{"compound": "Cu2HgGeS4 (001) with an AuSn (10-10) overlayer", "method": "r2SCAN+rVV10", "remark": "this method failed a lab check: work of separation", "ideal work of separation [J/m²]": 0.61}
{"compound": "copper (111) with a platinum silicide (011) overlayer", "method": "r2SCAN+rVV10", "ideal work of separation [J/m²]": 2.77, "shortest nearest-neighbour distance across the interface [Å]": 2.21, "ΔΦ (PtSi relative to Cu) [eV]": 0.10}
{"compound": "Fd-3m Si(100) on Fddd RuAl2(001)", "method": "r2SCAN+rVV10", "ideal work of separation [J/m²]": 2.78, "shortest nearest-neighbour distance across the interface [Å]": 2.27, "interfacial dipole energy [eV]": 0.05}
{"compound": "calcium fluoride (111) with a hafnium nitride (100) overlayer", "method": "r2SCAN+rVV10", "remark": "this method failed a lab check: work of separation", "ideal work of separation [J/m²]": 0.97}